First-principles data

- CoCuAl5 (R3m): MACE-MPA-0 (machine-learned potential) volume 14.4 Å³ per atom
- ordered Si<sub>1.5</sub>Ge<sub>0.5</sub>C (0 1 0) (Cm), 7.8 Å film: DFT (r2SCAN) surface energy 1.44 J/m²
- Au3GaSn (P21/m), (010) surface, 8.4 Å film: hybrid DFT (HSE06) density of states within about 0.2 eV of the Fermi level 0.302 states/eV per atom
- LaRhIn (10-10) (P-62m), 19.6 Å film: DFT (r2SCAN) mean distance to the nearest neighbour 2.879 Å, distance between the film's outermost nuclei 18.34 Å, shortest distance between two atoms 2.740 Å
- La2BiTe (I41/amd), (101) surface, 11.6 Å film: DFT (PBEsol) density of states within about 0.2 eV of the Fermi level 0.451 states/eV per atom
- ScPd<sub>2</sub>Ag (P4/mmm), neutral Pd<sub>Ag</sub> defect, 32-atom cell, from the pure elements: hybrid DFT (HSE06) (remark: doubtful: it includes the strain energy of another functional's geometry) formation energy -1.58 eV
- ordered Sr<sub>0.8</sub>Ca<sub>0.2</sub>S (1 0 0) (I4/mmm), 4.2 Å film: r²SCAN+rVV10 ionization energy 4.83 eV
- HfSnS<sub>4</sub>, P<sub>S</sub> defect (next to 1 Hf and 2 Sn) in a sheet, 12.5% P: DFT (LDA) net spin moment of the cell 1 μB, largest spin moment on one atom 0.255 μB